First-principles data

V<sub>2</sub>TaNbO<sub>8</sub> (Immm, No. 71), Ta<sub>V</sub><sup>0</sup>, 36-atom cell by DFT-HSE06 -> density of states within about 0.4 eV of the Fermi level 0.055 states/eV per atom, spin polarisation near the Fermi level 65.13 %, net spin moment of the cell 12 μB, largest spin moment on one atom 1.683 μB
delta-Pd<sub>2</sub>Al<sub>3</sub> by SOGGA -> density of states within about 0.4 eV of the Fermi level 0.239 states/eV per atom